Compound, Space group, System, Theory, Remark, Defect formation enthalpy ΔHf [eV]
GaIn₄Te₃Se₂, Cm, "V_{Se}⁰ (next to 3 Ga and 3 In), 30 atoms per supercell, pure elements as reference", mBEEF, doubtful: it includes the strain energy of another functional's geometry, 1.11
Mn₂MgTe₄, I4₁/amd, "Mn_{Mg}⁰, 28 atoms per supercell, pure elements as reference", DFT-HSE06, doubtful: it includes the strain energy of another functional's geometry, 0.42
NiCo₄RhIr₂, P4/mmm, "Rh_{Ir}⁰ (next to 8 Co and 4 Ni), 32 atoms per supercell, pure elements as reference", DFT-r2SCAN, doubtful, -0.10
Ir₂USi₂, I4/mmm, "V_{U}⁰, 30 atoms per supercell, pure elements as reference", PET-OMat-S (machine-learned potential), -, 2.73
Ag2Al, P-62m, "neutral Al interstitial, 27-atom cell, Al-rich", PET-OMAD-S (machine-learned potential), -, 3.10
Ca2CoSn8, P4/mmm, "neutral Sn vacancy (site 2 of 3), 33-atom cell, from the pure elements", AM05, doubtful: it includes the strain energy of another functional's geometry, 0.88
NbBiBa₂O₆, R3, "Nbᵢ⁰, 30 atoms per supercell, pure elements as reference", DFT-r2SCAN, doubtful, -0.05
TiBaH₄, R3̄m, "V_{Ba}⁰, 42 atoms per supercell, pure elements as reference", optB86b-vdW, doubtful: it includes the strain energy of another functional's geometry, -2.23
ZnPd₁₄Sc, P4/mmm, "V_{Pd}⁰ (site 3 of 5), 32 atoms per supercell, pure elements as reference", r2SCAN+SOC, doubtful: it includes the strain energy of another functional's geometry, 1.46
filled β-Mn-type Ni₂Mo₃N, -, "V_{Ni}⁰, 24 atoms per supercell, pure elements as reference", BEEF-vdW, doubtful: it includes the strain energy of another functional's geometry, 2.40
ZnFr₂Te₂, C2/c, "Hᵢ⁰, 30 atoms per supercell, pure elements as reference", DFT-PBEsol, -, 1.89
Ni₇Zr₄Ge₆, Im3̄m, "V_{Zr}⁰, 34 atoms per supercell, pure elements as reference", DFT (LDA), doubtful: it includes the strain energy of another functional's geometry, 3.38
BaTiAs2O8, P-3, "neutral Ti interstitial, 36-atom cell, from the pure elements", DFT-r2SCAN, doubtful, -2.49
ordered W₀.₅Mo₀.₅Al₅, P312, "V_{Al}⁰ (site 2 of 5), 36 atoms per supercell, pure elements as reference", BEEF-vdW, doubtful: it includes the strain energy of another functional's geometry, 1.95
ordered AlAs₀.₇₅Sb₀.₂₅, Amm2, "V_{Sb}⁰, 48 atoms per supercell, pure elements as reference", PET-OMAD-S (machine-learned potential), -, 2.56
Ru₂Ba₃NaO₉, P3̄m1, "Cᵢ⁰, 30 atoms per supercell, pure elements as reference", DFT-r2SCAN, doubtful, 1.11
Pt₂Rh, I4/mmm, "V_{Pt}⁰, 27-site supercell, μ_Pt at the Pt-rich limit", TM, doubtful: it includes the strain energy of another functional's geometry, 1.63
Ag₄PdSr, P6̄m2, "Ag_{Pd}⁰, 36 atoms per supercell, pure elements as reference", DFT-PBEsol, -, 0.48
CaTi2IrO8, Cmmm, "neutral O interstitial, 24-atom cell, from the pure elements", rev-vdW-DF2, doubtful: it includes the strain energy of another functional's geometry, 0.90
InLi₂RbCl₆, R3̄, "Hᵢ⁰, 30 atoms per supercell, pure elements as reference", DFT (LDA), doubtful: it includes the strain energy of another functional's geometry, 1.52
Y2H2ClI3, P3m1, "neutral I-on-Cl antisite, 32-atom cell, from the pure elements", HSE06+D3(BJ), doubtful: it includes the strain energy of another functional's geometry, 0.62
Sr₂N₂Cl, C2/c, "V_{N}⁰, 30 atoms per supercell, pure elements as reference", DFT-r2SCAN, -, 0.52
GaIn₆As₂Sb₅, Cm, "V_{Sb}⁰ (site 5 of 5), 42 atoms per supercell, pure elements as reference", DFT-PBEsol, doubtful, 1.84
Sr2Zn3SnGe4, P-4m2, "neutral Zn-on-Ge antisite (site 1 of 3), 30-atom cell, from the pure elements", DFT-PBEsol, doubtful, 0.38